Formula, Symmetry, System, Method, Remark, Result
Al3Ga4Sb4As3, Imm2, -, PET-OMat-S (machine-learned potential), -, mean atomic volume 27.4 Å³ per atom
ordered SnSe0.75Te0.25, -, 2D sheet, HSE12s, doubtful, electron effective mass 0.16 mₑ